First-principles data

Compound, Symmetry, Functional, Bulk modulus [GPa]
ZnRh6Ni, "C2/m, No. 12", r2SCAN meta-GGA, 246
RhMnTi2, "P4/mmm, No. 123", r2SCAN meta-GGA, 206